1. non-crystalline In–Ga–Zn oxide with [In]:[Ga]:[Zn] = 1:1:4, Zn atom (bonded to 5 O; to 4 O without the defect; 2.64 Å from the defect) at interstitial H (charge -1; as a hydroxyl; nearest metals Ga at 2.5 Å, Zn at 2.6 Å, Zn at 2.6 Å, Zn at 2.9 Å and Ga at 2.9 Å): r2SCAN (remark: not checked against measurements; a learned potential made the glass; it may ionize in a larger cell; metals trap two of the electrons, and in HSE06 such forms are almost never as stable as charge +1; without the cell's charged background, about 0.2 eV higher per unit of positive charge; with the core hole its sign may differ) Zn 1s BE shift (initial state only) vs. mean Zn BE of the defect-free film -0.20 eV, initial-state Zn 1s core-level binding energy shift relative to the same atom in the defect-free structure -0.23 eV
2. a-In-Zn-O (cation ratio In:Zn = 1:2), Zn atom (bonded to 4 O; 3.04 Å from the defect) at an O vacancy holding two H (charge 0; as two H on metals; the missing O was bonded to 2 In and 2 Zn; nearest metals Zn at 1.9 Å, In at 2.4 Å, Zn at 2.6 Å, In at 2.8 Å and Zn at 3.0 Å): r2SCAN (remark: not checked against measurements; a learned potential made the glass; with the core hole its sign may differ) Zn 1s BE shift (initial state only) vs. mean Zn BE of the defect-free film 0.00 eV, initial-state Zn 1s core-level binding energy shift relative to the same atom in the defect-free structure -0.16 eV
3. a-Ga-Zn-O (cation ratio Ga:Zn = 1:2), Zn atom (with a share of the trapped electrons; neighbours O at 1.95, 2.00 and 2.07 Å; nearest metal Ga at 2.41 Å; 4.01 Å from the defect) at interstitial H (charge -1; as a hydroxyl; nearest metals Zn at 2.2 Å, Zn at 2.4 Å, Zn at 2.4 Å, Zn at 2.5 Å and Zn at 2.6 Å): r2SCAN (remark: not checked against measurements; a learned potential made the glass; metals trap two of the electrons, and in HSE06 such forms are almost never as stable as charge +1; includes a lasting rearrangement of the glass; without the cell's charged background, about 0.2 eV higher per unit of positive charge; with the core hole its sign may differ) Zn 1s BE shift (initial state only) vs. mean Zn BE of the defect-free film 0.27 eV, initial-state Zn 1s core-level binding energy shift relative to the same atom in the defect-free structure 0.51 eV
4. non-crystalline In–Ga–Zn oxide with [In]:[Ga]:[Zn] = 5:1:6, Zn atom (bonded to 4 O; 3.17 Å from the defect) at interstitial H (charge -1; as H on metal; nearest metals In at 1.9 Å, In at 2.1 Å, Zn at 2.7 Å, Zn at 2.9 Å and In at 3.1 Å): r2SCAN (remark: not checked against measurements; a learned potential made the glass; usually not the lowest form at this charge; without the cell's charged background, about 0.2 eV higher per unit of positive charge; with the core hole its sign may differ) Zn 1s BE shift (initial state only) vs. mean Zn BE of the defect-free film -0.06 eV, initial-state Zn 1s core-level binding energy shift relative to the same atom in the defect-free structure 0.09 eV